Relaxed structures from a DFT study of C on Si's site next to N on C's site in SiC (F-43m)

They can include metastable forms and reference structures, such as a clean host or a free molecule. Learned potentials proposed many of the starting structures, and made any amorphous part.

A periodic cell (C128NSi127, net moment 1 μB), relaxed in DD-r2SCAN (15.3% exact exchange):
256
Lattice="-8.6886 8.6886 8.6886 8.6886 -8.6886 8.6886 8.6886 8.6886 -8.6886" pbc="T T T"
Si 8.689 4.363 -4.365
Si 6.526 6.526 -4.361
Si 4.344 4.345 -4.344
C 3.255 3.255 -3.254
C 7.602 3.27 -3.27
C 11.951 3.256 -3.256
C 5.436 5.436 -3.268
C 9.776 5.441 -3.27
C 3.269 7.602 -3.27
C 7.607 7.608 -3.265
C 5.441 9.776 -3.27
C 3.255 11.952 -3.256
Si 4.327 2.172 -2.156
Si 8.687 2.178 -2.178
Si 2.171 4.327 -2.156
Si 6.516 4.348 -2.177
Si 10.863 4.346 -2.178
Si 4.347 6.516 -2.177
Si 8.69 6.519 -2.177
Si 2.178 8.687 -2.178
Si 6.519 8.69 -2.177
Si 4.346 10.863 -2.178
C 3.225 1.089 -1.051
C 7.601 1.089 -1.088
C 11.945 1.085 -1.086
C 1.088 3.226 -1.051
C 14.155 3.218 -1.078
C 5.428 3.26 -1.086
C 9.774 3.261 -1.091
C 3.26 5.429 -1.086
C 7.603 5.432 -1.09
C 1.089 7.602 -1.088
C 5.432 7.604 -1.09
C 3.261 9.775 -1.091
C 1.085 11.945 -1.086
C 3.218 14.156 -1.078
Si 4.336 0.006 0.007
Si 8.686 0.001 0.002
Si 15.254 2.106 0.013
Si 6.515 2.174 0
Si 10.86 2.173 -0.001
Si 0.005 4.336 0.007
Si 8.689 4.345 -0.003
Si 13.051 4.323 0.002
Si 4.352 4.353 0.003
Si 2.173 6.516 0
Si 6.52 6.52 -0.002
Si 0.001 8.687 0.002
Si 4.345 8.689 -0.003
Si 2.172 10.86 -0.001
Si 4.323 13.052 0.002
Si 2.106 15.255 0.013
Si 2.175 2.176 0.066
C 3.225 -1.051 1.09
C 7.601 -1.089 1.09
C 11.945 -1.087 1.086
C 5.43 1.088 1.089
C 9.774 1.086 1.087
C 14.117 1.081 1.081
C -1.052 3.225 1.09
C 3.279 3.28 1.098
C 7.603 3.258 1.084
C 11.949 3.255 1.086
C 1.088 5.43 1.089
C 5.437 5.438 1.086
C 9.776 5.428 1.085
C -1.089 7.601 1.09
C 3.258 7.604 1.084
C 7.604 7.605 1.085
C 1.086 9.774 1.087
C 5.428 9.777 1.085
C -1.088 11.945 1.086
C 3.254 11.95 1.086
C 1.08 14.118 1.081
N 1.249 1.25 1.251
Si 15.254 0.012 2.107
Si 0.011 15.255 2.107
Si 4.327 -2.157 2.172
Si 8.687 -2.179 2.179
Si 6.515 -0.001 2.174
Si 10.86 -0.002 2.173
Si 2.175 0.065 2.176
Si 0.065 2.176 2.176
Si 4.355 2.182 2.183
Si 8.688 2.172 2.173
Si 13.036 2.169 2.169
Si -2.158 4.327 2.172
Si 6.519 4.346 2.17
Si 10.862 4.344 2.173
Si 2.181 4.355 2.183
Si -0.002 6.516 2.174
Si 4.345 6.52 2.17
Si 8.689 6.516 2.17
Si -2.179 8.687 2.179
Si 2.171 8.688 2.173
Si 6.515 8.69 2.17
Si -0.003 10.86 2.173
Si 4.343 10.862 2.173
Si 2.168 13.037 2.169
C 1.088 -1.051 3.226
C 14.155 -1.078 3.219
C -1.052 1.089 3.226
C -1.079 14.156 3.219
C 3.255 -3.255 3.256
C 7.602 -3.271 3.271
C 11.951 -3.257 3.257
C 5.428 -1.087 3.261
C 9.774 -1.091 3.262
C 3.279 1.097 3.28
C 7.603 1.083 3.259
C 11.949 1.086 3.256
C -3.255 3.255 3.256
C 1.096 3.28 3.28
C 5.438 3.263 3.264
C 9.775 3.258 3.258
C -1.088 5.429 3.261
C 3.262 5.439 3.264
C 7.603 5.428 3.253
C -3.271 7.602 3.271
C 1.083 7.604 3.259
C 5.427 7.604 3.253
C 9.773 7.602 3.257
C -1.092 9.775 3.262
C 3.257 9.775 3.258
C 7.601 9.774 3.257
C 1.085 11.95 3.256
C -3.257 11.952 3.257
Si 4.344 -4.344 4.346
Si 2.171 -2.157 4.328
Si 6.516 -2.178 4.349
Si 10.863 -2.179 4.347
Si 0.005 0.006 4.337
Si 8.689 -0.003 4.346
Si 13.051 0.001 4.324
Si -2.158 2.172 4.328
Si 6.519 2.169 4.346
Si 10.862 2.172 4.345
Si -4.345 4.345 4.346
Si 4.345 4.345 4.346
Si 8.685 4.343 4.344
Si -2.179 6.516 4.349
Si 2.169 6.52 4.346
Si 6.509 6.509 4.333
Si -0.004 8.689 4.346
Si 4.342 8.686 4.344
Si 8.682 8.683 4.341
Si -2.179 10.863 4.347
Si 2.172 10.862 4.345
Si 8.689 -4.365 4.364
Si 4.352 0.003 4.354
Si 2.181 2.182 4.356
Si 0.002 4.353 4.354
Si 10.851 6.519 4.353
Si 6.518 10.852 4.353
C 5.436 -3.269 5.437
C 9.776 -3.271 5.442
C 3.26 -1.087 5.43
C 7.603 -1.091 5.433
C 1.088 1.088 5.431
C 5.437 1.085 5.438
C 9.776 1.084 5.429
C -1.088 3.26 5.43
C 3.262 3.263 5.44
C 7.603 3.253 5.429
C -3.269 5.436 5.437
C 1.084 5.438 5.438
C 5.427 5.427 5.428
C 9.765 5.433 5.434
C -1.091 7.604 5.433
C 3.252 7.604 5.429
C 7.589 7.589 5.41
C -3.272 9.776 5.442
C 1.083 9.777 5.429
C 5.432 9.766 5.434
Si 6.526 -4.362 6.527
Si 4.347 -2.178 6.517
Si 8.69 -2.178 6.52
Si 2.173 -0.001 6.517
Si 6.52 -0.003 6.521
Si -0.002 2.174 6.517
Si 4.345 2.169 6.521
Si 8.689 2.169 6.517
Si -2.179 4.348 6.517
Si 2.169 4.346 6.521
Si 6.509 4.332 6.51
Si 10.851 4.352 6.519
Si -4.363 6.526 6.527
Si -0.004 6.52 6.521
Si 4.331 6.509 6.51
Si 8.652 6.51 6.511
Si -2.178 8.69 6.52
Si 2.169 8.69 6.517
Si 6.509 8.653 6.511
Si 4.352 10.852 6.519
C 3.269 -3.271 7.603
C 7.607 -3.266 7.609
C 1.089 -1.089 7.602
C 5.432 -1.091 7.605
C -1.089 1.089 7.602
C 3.258 1.083 7.604
C 7.604 1.084 7.605
C -3.271 3.27 7.603
C 1.083 3.258 7.604
C 5.427 3.253 7.604
C -1.091 5.432 7.605
C 3.252 5.428 7.604
C 7.589 5.41 7.59
C -3.267 7.608 7.609
C 1.083 7.605 7.605
C 5.409 7.589 7.59
C 9.592 7.676 7.677
C 7.675 9.593 7.677
C 8.376 8.377 8.377
Si 2.178 -2.179 8.688
Si 6.519 -2.178 8.691
Si 0 0.001 8.688
Si 4.345 -0.003 8.69
Si -2.179 2.178 8.688
Si 2.171 2.172 8.689
Si 6.515 2.169 8.691
Si -0.004 4.345 8.69
Si 4.342 4.343 8.687
Si 8.682 4.34 8.683
Si -2.178 6.519 8.691
Si 2.169 6.516 8.691
Si 6.509 6.51 8.654
Si 4.34 8.683 8.683
C 7.675 7.676 9.593
C 5.441 -3.271 9.777
C 3.261 -1.091 9.776
C 1.086 1.086 9.775
C 5.428 1.084 9.777
C -1.092 3.261 9.776
C 3.257 3.258 9.776
C -3.272 5.441 9.777
C 1.083 5.428 9.777
C 5.432 5.433 9.766
Si 4.346 -2.179 10.864
Si 2.172 -0.002 10.861
Si -0.003 2.173 10.861
Si 4.343 2.172 10.863
Si -2.179 4.346 10.864
Si 2.172 4.344 10.863
Si 6.518 4.352 10.852
Si 4.352 6.519 10.852
C 3.255 -3.257 11.952
C 3.254 1.086 11.951
C -3.257 3.256 11.952
C 1.085 3.255 11.951
Si 2.168 2.168 13.038
Si 4.323 0.001 13.052
C 1.08 1.081 14.118
C 3.218 -1.078 14.156
C -1.079 3.218 14.156
Si 2.106 0.012 15.255
Si 0.011 2.106 15.255

A periodic cell (C128NSi127, charge +1), relaxed in r2SCAN:
256
Lattice="-8.7133 8.7133 8.7133 8.7133 -8.7133 8.7133 8.7133 8.7133 -8.7133" pbc="T T T"
C 7.733 7.824 -7.733
Si 8.739 6.596 -6.569
Si 6.517 8.764 -6.518
C 7.633 5.488 -5.485
C 5.46 7.629 -5.46
Si 4.358 4.358 -4.359
Si 8.716 4.375 -4.373
Si 6.541 6.541 -4.362
Si 4.357 8.719 -4.357
C 3.264 3.265 -3.264
C 7.623 3.281 -3.279
C 11.987 3.264 -3.263
C 5.448 5.45 -3.274
C 9.802 5.447 -3.267
C 3.271 7.624 -3.271
C 7.623 7.624 -3.264
C 5.444 9.8 -3.262
C 3.271 11.973 -3.271
Si 8.711 2.185 -2.184
Si 13.075 2.171 -2.171
Si 2.18 4.362 -2.18
Si 6.529 4.356 -2.181
Si 10.892 4.354 -2.177
Si 4.358 6.536 -2.179
Si 8.712 6.533 -2.174
Si 2.179 8.715 -2.179
Si 6.534 8.712 -2.171
Si 4.356 10.889 -2.174
Si 2.186 13.058 -2.186
C 7.622 1.092 -1.092
C 11.977 1.089 -1.088
C 1.085 3.279 -1.085
C 5.433 3.258 -1.091
C 9.799 3.269 -1.09
C 3.265 5.445 -1.089
C 7.618 5.443 -1.088
C 1.09 7.625 -1.09
C 5.443 7.623 -1.086
C 3.267 9.802 -1.086
C 1.09 11.982 -1.09
Si 13.055 0.003 0.003
Si 2.116 2.144 -0.026
Si 6.531 2.176 -0.001
Si 10.885 2.178 -0.001
Si 4.337 4.34 -0.003
Si -0.004 4.371 0.003
Si 8.709 4.356 0.001
Si 2.18 6.539 0.001
Si 6.528 6.529 0.002
Si 0.001 8.716 -0.001
Si 4.357 8.713 0.004
Si 2.179 10.891 0.002
Si 0.003 13.074 -0.004
C -0.271 0.269 0.27
C 0.888 0.979 0.98
C 7.622 -1.093 1.093
C 11.977 -1.089 1.09
C 5.438 1.084 1.085
C 9.799 1.087 1.088
C 14.139 1.1 1.1
C 3.224 3.228 1.08
C -1.101 3.286 1.1
C 7.619 3.266 1.089
C 11.975 3.268 1.088
C 1.088 5.449 1.09
C 5.432 5.433 1.09
C 9.799 5.445 1.089
C -1.088 7.626 1.088
C 3.27 7.624 1.095
C 7.62 7.62 1.091
C 1.092 9.803 1.093
C 5.446 9.802 1.094
C -1.085 11.988 1.085
C 3.268 11.983 1.091
C 1.087 14.194 1.056
Si 2.116 -0.027 2.145
Si 8.711 -2.185 2.185
Si 13.075 -2.172 2.172
Si 6.531 -0.002 2.177
Si 10.885 -0.001 2.179
Si -0.052 2.195 2.196
Si 4.34 2.167 2.168
Si 8.709 2.175 2.176
Si 13.05 2.188 2.189
Si -2.189 4.375 2.189
Si 2.171 4.351 2.172
Si 6.528 4.352 2.179
Si 10.887 4.356 2.177
Si 0 6.541 2.179
Si 4.357 6.532 2.184
Si 8.711 6.534 2.179
Si -2.176 8.717 2.176
Si 2.183 8.715 2.185
Si 6.536 8.711 2.183
Si 0.001 10.895 2.177
Si 4.36 10.891 2.185
Si -2.168 13.085 2.168
Si 2.178 13.083 2.168
C 3.224 1.079 3.229
C 3.264 -3.265 3.266
C 7.623 -3.28 3.281
C 11.987 -3.264 3.265
C 1.085 -1.086 3.28
C 5.433 -1.092 3.258
C 9.799 -1.091 3.27
C -1.101 1.1 3.287
C 7.619 1.088 3.267
C 11.975 1.087 3.269
C -3.27 3.269 3.27
C 1.083 3.253 3.253
C 5.433 3.26 3.261
C 9.801 3.262 3.263
C 3.263 5.439 3.265
C 7.622 5.445 3.271
C -1.088 5.45 3.269
C -3.263 7.625 3.262
C 1.089 7.626 3.27
C 5.455 7.622 3.28
C -1.089 9.807 3.267
C 3.279 9.802 3.281
C -3.261 11.993 3.261
C 1.091 11.992 3.258
Si 4.337 -0.004 4.34
Si 8.714 4.349 4.35
Si -4.35 8.712 4.35
Si 4.358 -4.36 4.359
Si 8.716 -4.374 4.376
Si 2.18 -2.181 4.363
Si 6.529 -2.182 4.356
Si 10.892 -2.178 4.355
Si -0.004 0.002 4.372
Si 8.709 0 4.356
Si -2.189 2.188 4.376
Si 2.171 2.171 4.352
Si 6.528 2.178 4.353
Si 10.887 2.176 4.357
Si -4.358 4.357 4.358
Si -0.007 4.356 4.357
Si 4.354 4.354 4.355
Si -2.177 6.539 4.357
Si 2.177 6.534 4.355
Si 6.545 6.534 4.371
Si -0.001 8.717 4.356
Si 4.373 8.709 4.376
Si -2.179 10.898 4.353
Si 2.181 10.896 4.356
C 9.802 -3.268 5.448
C 3.265 -1.09 5.446
C 7.618 -1.089 5.443
C 1.088 1.089 5.449
C 5.432 1.089 5.434
C 9.799 1.088 5.446
C 3.263 3.264 5.44
C 7.622 3.27 5.445
C -3.261 5.441 5.442
C 1.089 5.441 5.442
C 5.447 5.448 5.449
C 9.811 5.429 5.43
C -5.431 7.614 5.43
C -1.09 7.626 5.446
C 3.267 7.623 5.448
C -3.271 9.803 5.445
C 1.088 9.807 5.443
C 7.633 -5.486 5.489
C 5.448 -3.275 5.45
C -1.088 3.268 5.451
C 7.657 7.625 5.481
C 5.484 9.792 5.489
Si 6.541 -4.363 6.542
Si 4.358 -2.18 6.537
Si 8.712 -2.175 6.533
Si 2.18 0 6.539
Si 6.528 0.001 6.53
Si 0 2.178 6.542
Si 4.357 2.183 6.533
Si 8.711 2.178 6.535
Si -2.177 4.356 6.54
Si 2.177 4.354 6.535
Si 6.545 4.37 6.535
Si -4.346 6.527 6.527
Si -0.003 6.533 6.534
Si 4.35 6.533 6.533
Si 8.772 6.531 6.532
Si -6.532 8.654 6.532
Si -2.179 8.715 6.535
Si 2.174 8.714 6.533
Si -4.371 10.88 6.535
Si 8.739 -6.57 6.597
Si 6.568 8.686 6.597
N -7.484 7.483 7.484
C 5.46 -5.461 7.63
C 3.271 -3.272 7.624
C 7.623 -3.265 7.625
C 1.09 -1.091 7.626
C 5.444 -1.087 7.624
C -1.088 1.087 7.627
C 3.27 1.094 7.625
C 7.62 1.09 7.621
C -3.263 3.262 7.626
C 1.089 3.269 7.627
C 5.455 3.279 7.622
C -5.431 5.429 7.615
C -1.09 5.445 7.627
C 3.267 5.447 7.624
C 7.657 5.48 7.626
C -3.27 7.622 7.623
C 1.087 7.622 7.623
C 5.433 7.627 7.628
C -5.481 9.769 7.626
C 7.733 -7.734 7.825
Si 4.357 -4.358 8.72
Si 2.179 -2.18 8.716
Si 6.534 -2.172 8.713
Si 0.001 -0.002 8.716
Si 4.357 0.003 8.714
Si -2.176 2.175 8.718
Si 2.183 2.185 8.715
Si 6.536 2.182 8.712
Si -4.35 4.349 8.712
Si -0.001 4.356 8.718
Si 4.373 4.375 8.71
Si -6.532 6.531 8.654
Si -2.179 6.534 8.716
Si 2.174 6.533 8.714
Si 6.568 6.596 8.687
Si -4.362 8.709 8.71
Si -0.003 8.711 8.712
Si 6.517 -6.519 8.765
C 5.444 -3.263 9.801
C 3.267 -1.087 9.803
C 1.092 1.092 9.804
C 5.446 1.093 9.803
C -1.09 3.266 9.808
C 3.279 3.281 9.803
C -3.271 5.445 9.804
C 1.088 5.443 9.808
C 5.484 5.488 9.793
C -5.481 7.625 9.77
Si 4.356 -2.175 10.89
Si 2.179 0.001 10.892
Si 0.001 2.176 10.896
Si 4.36 2.184 10.892
Si -2.179 4.352 10.899
Si 2.181 4.356 10.897
Si -4.371 6.534 10.881
C 3.271 -3.272 11.974
C 1.09 -1.091 11.983
C -1.085 1.084 11.988
C 3.268 1.09 11.984
C -3.261 3.26 11.994
C 1.091 3.258 11.993
Si 2.186 -2.187 13.059
Si 0.003 -0.005 13.075
Si -2.168 2.167 13.086
Si 2.178 2.167 13.084
C 1.087 1.056 14.194

A periodic cell (C128NSi127, net moment 1 μB), relaxed in r2SCAN:
256
Lattice="-8.7133 8.7133 8.7133 8.7133 -8.7133 8.7133 8.7133 8.7133 -8.7133" pbc="T T T"
Si 4.356 4.357 -4.356
Si 8.713 4.375 -4.377
Si 6.544 6.545 -4.374
C 3.263 3.264 -3.263
C 7.623 3.279 -3.279
C 11.984 3.265 -3.265
C 5.451 5.452 -3.277
C 9.803 5.457 -3.279
C 3.278 7.624 -3.279
C 7.628 7.629 -3.274
C 5.455 9.804 -3.279
C 3.264 11.986 -3.265
Si 4.338 2.178 -2.162
Si 8.711 2.184 -2.184
Si 2.177 4.34 -2.162
Si 6.534 4.36 -2.183
Si 10.893 4.359 -2.184
Si 4.359 6.535 -2.183
Si 8.714 6.538 -2.183
Si 2.183 8.712 -2.184
Si 6.537 8.715 -2.183
Si 4.357 10.894 -2.184
C 3.233 1.092 -1.053
C 7.622 1.092 -1.091
C 11.978 1.088 -1.089
C 1.091 3.235 -1.053
C 14.195 3.227 -1.081
C 5.443 3.27 -1.089
C 9.801 3.271 -1.093
C 3.268 5.445 -1.089
C 7.624 5.448 -1.093
C 11.992 5.433 -1.088
C 1.091 7.623 -1.091
C 5.447 7.626 -1.093
C 3.269 9.803 -1.093
C 1.087 11.979 -1.089
C 5.432 11.993 -1.088
C 3.226 14.196 -1.081
Si 4.347 0.006 0.007
Si 8.711 0.001 0.002
Si 15.297 2.113 0.013
Si 6.533 2.18 0
Si 10.89 2.179 -0.001
Si 0.005 4.348 0.007
Si 13.088 4.336 0.002
Si 4.364 4.365 0.004
Si 8.713 4.358 -0.002
Si 2.179 6.534 0
Si 6.538 6.539 -0.002
Si 0 8.712 0.002
Si 4.356 8.714 -0.002
Si 2.178 10.891 -0.001
Si 4.334 13.089 0.002
Si 2.111 15.298 0.013
Si 2.181 2.182 0.066
C 3.233 -1.054 1.093
C 7.622 -1.092 1.093
C 11.978 -1.09 1.089
C 5.445 1.091 1.092
C 9.801 1.089 1.09
C 14.157 1.084 1.085
C -1.056 3.235 1.093
C 3.288 3.289 1.101
C 7.624 3.267 1.087
C 11.983 3.264 1.09
C 1.09 5.446 1.092
C 9.803 5.444 1.088
C 5.452 5.453 1.089
C -1.093 7.623 1.093
C 3.266 7.625 1.087
C 7.625 7.626 1.088
C 1.088 9.802 1.09
C 5.443 9.804 1.088
C 3.263 11.984 1.09
C 1.083 14.158 1.085
N 1.25 1.251 1.252
Si 15.297 0.012 2.114
Si 0.011 15.298 2.114
Si 4.339 -2.163 2.179
Si 8.711 -2.185 2.185
Si 6.533 -0.001 2.181
Si 10.89 -0.002 2.18
Si 2.181 0.065 2.183
Si 0.063 2.182 2.183
Si 4.367 2.188 2.189
Si 8.712 2.178 2.179
Si 13.073 2.175 2.176
Si -2.164 4.34 2.179
Si 2.187 4.368 2.189
Si 6.537 4.358 2.176
Si 10.892 4.356 2.179
Si -0.002 6.534 2.181
Si 4.357 6.538 2.176
Si 8.713 6.534 2.176
Si -2.186 8.712 2.185
Si 2.177 8.713 2.179
Si 6.533 8.715 2.176
Si -0.003 10.891 2.18
Si 4.355 10.893 2.179
Si 2.174 13.074 2.176
C 1.091 -1.054 3.236
C 14.195 -1.082 3.228
C -1.056 1.092 3.236
C -1.083 14.196 3.229
C 3.263 -3.264 3.265
C 7.623 -3.28 3.28
C 11.984 -3.266 3.266
C 5.443 -1.09 3.271
C 9.801 -1.094 3.272
C 3.288 1.1 3.29
C 7.624 1.086 3.268
C 11.983 1.089 3.265
C -3.265 3.264 3.265
C 1.099 3.289 3.29
C 5.453 3.272 3.273
C 9.802 3.267 3.268
C -1.091 5.445 3.271
C 7.624 5.443 3.263
C 11.977 5.447 3.273
C 3.271 5.454 3.273
C -3.281 7.624 3.28
C 1.085 7.625 3.268
C 5.442 7.625 3.263
C 9.801 7.623 3.267
C -1.096 9.803 3.272
C 3.266 9.803 3.268
C 7.622 9.802 3.267
C -3.267 11.986 3.266
C 1.088 11.984 3.265
C 5.446 11.978 3.273
Si 2.177 -2.163 4.341
Si 0.005 0.006 4.349
Si 13.088 0.001 4.337
Si -2.164 2.178 4.341
Si 6.527 6.528 4.345
Si 4.356 -4.357 4.358
Si 8.713 -4.378 4.376
Si 6.534 -2.184 4.361
Si 10.893 -2.185 4.36
Si 4.364 0.003 4.366
Si 8.713 -0.004 4.359
Si 2.187 2.188 4.369
Si 6.537 2.175 4.359
Si 10.892 2.178 4.357
Si -4.358 4.357 4.358
Si 0.001 4.365 4.366
Si 4.356 4.357 4.358
Si 8.709 4.355 4.356
Si -2.186 6.535 4.361
Si 2.174 6.538 4.359
Si 10.881 6.537 4.366
Si -0.005 8.714 4.359
Si 4.354 8.71 4.356
Si 8.706 8.707 4.354
Si -2.186 10.894 4.36
Si 2.177 10.893 4.357
Si 6.536 10.883 4.366
C 3.268 -1.09 5.446
C 7.624 -1.094 5.449
C 1.09 1.091 5.447
C 9.803 1.087 5.445
C -1.091 3.27 5.446
C 7.624 3.262 5.444
C 5.441 5.443 5.444
C 9.792 5.449 5.45
C -1.095 7.626 5.449
C 3.261 7.625 5.444
C 7.609 7.611 5.426
C 1.086 9.804 5.445
C 5.448 9.794 5.45
C 5.451 -3.278 5.453
C 9.803 -3.28 5.458
C 5.452 1.088 5.454
C 3.271 3.272 5.455
C -3.279 5.452 5.453
C 1.087 5.453 5.454
C -3.282 9.804 5.458
Si 6.544 -4.375 6.546
Si 4.359 -2.184 6.536
Si 8.714 -2.184 6.539
Si 2.179 -0.001 6.535
Si 6.538 -0.003 6.54
Si -0.002 2.18 6.535
Si 4.357 2.175 6.539
Si 8.713 2.175 6.535
Si 6.527 4.344 6.529
Si -2.186 4.36 6.536
Si 2.174 4.358 6.539
Si 10.881 4.365 6.538
Si -4.376 6.545 6.546
Si -0.004 6.539 6.54
Si 4.343 6.528 6.529
Si 8.675 6.528 6.529
Si -2.185 8.715 6.539
Si 2.174 8.715 6.535
Si 6.527 8.677 6.529
Si 4.363 10.883 6.538
C 7.628 -3.275 7.63
C 1.091 -1.092 7.624
C 5.447 -1.094 7.627
C -1.093 1.092 7.624
C 3.266 1.086 7.626
C 7.625 1.087 7.627
C 1.085 3.267 7.626
C 5.442 3.262 7.626
C -1.095 5.448 7.627
C 3.261 5.443 7.626
C 7.609 5.425 7.612
C -3.277 7.629 7.631
C 1.086 7.626 7.627
C 5.424 7.611 7.612
C 9.617 7.699 7.7
C 7.698 9.618 7.7
C 8.401 8.402 8.403
Si 2.183 -2.185 8.713
Si 6.537 -2.184 8.716
Si 0 0.001 8.713
Si 4.356 -0.004 8.715
Si -2.186 2.185 8.713
Si 2.177 2.178 8.714
Si 6.533 2.175 8.716
Si -0.005 4.358 8.715
Si 4.354 4.355 8.711
Si 8.706 4.353 8.708
Si -2.185 6.538 8.716
Si 2.174 6.534 8.716
Si 6.527 6.528 8.678
Si 4.351 8.707 8.708
C 7.698 7.699 9.619
C 5.455 -3.28 9.805
C 3.269 -1.094 9.804
C 1.088 1.089 9.803
C 5.443 1.087 9.805
C -1.096 3.271 9.804
C 3.266 3.267 9.804
C 7.622 3.266 9.803
C 1.086 5.444 9.805
C 5.448 5.449 9.795
C -3.282 5.457 9.805
Si 4.357 -2.185 10.895
Si 2.178 -0.002 10.892
Si -0.003 2.179 10.892
Si 4.355 2.178 10.894
Si -2.186 4.359 10.895
Si 2.177 4.356 10.894
Si 6.536 4.365 10.884
Si 4.363 6.537 10.884
C 3.263 1.089 11.985
C 1.088 3.264 11.985
Si 4.334 0.001 13.09
Si 2.174 2.175 13.075
C 3.226 -1.082 14.197
C 1.083 1.084 14.159
C -1.083 3.228 14.197
Si 2.112 0.012 15.299
Si 0.011 2.113 15.299
